Computed values

Within DFT-r2SCAN, a (310)-oriented C3Ga3Lu2Mo4 surface [Cmcm] is found to have a workfunction of 4.1 eV.

a (010)-oriented B4ErRe surface [Pbam] was studied in DFT-r2SCAN, where its workfunction equals 4.3 eV.

Within DFT-PBEsol, a (201)-oriented PTi3 surface [Pnma] is found to have a workfunction of 3.9 eV.

Within DFT-r2SCAN, a (100)-oriented NTc4 surface [C2/m] is found to have a workfunction of 4.6 eV.

The (102) surface of Hf2Ta4N3 [P42/mnm] was studied in DFT-r2SCAN, where its workfunction equals 3.6 eV.

Within DFT-r2SCAN, a (100)-oriented PZr3 surface [I-4] is found to have a workfunction of 3.4 eV.

Within DFT-r2SCAN, a (110)-oriented B2FeMn surface [I41md] is found to have a workfunction of 5.0 eV.

Within DFT-r2SCAN, a (210)-oriented Te4Zr5 surface [I4/m] is found to have a workfunction of 3.5 eV.

Within DFT-r2SCAN, a (101)-oriented B6V5 surface [Cmmm] is found to have a workfunction of 4.6 eV.

Within DFT-r2SCAN, a (211)-oriented Ge2InY2 surface [P4/mbm] is found to have a workfunction of 3.9 eV.

Within DFT-PBEsol, a (111)-oriented BEr2Ir6 surface [Fm-3m] is found to have a workfunction of 4.8 eV.

a (001)-oriented ErIr2La surface [P4/mmm] was studied in DFT-PBEsol, where its workfunction equals 2.0 eV.

Within DFT-r2SCAN, a (112)-oriented Ga2Hf4N surface [P4/mmm] is found to have a workfunction of 3.5 eV.

Within DFT-r2SCAN, a (110)-oriented TeZr3 surface [I-4] is found to have a workfunction of 3.2 eV.

Within DFT-r2SCAN, the (20-21) surface of Pt3In2Sn [P6/mmm] is found to have a workfunction of 4.5 eV.

The (100) surface of δ-TaN [Fm-3m] was studied in DFT-r2SCAN, where its workfunction equals 2.9 eV. As measured, TaN (phase not stated) has a work function of 4.3 eV (film, approximate, gate metal).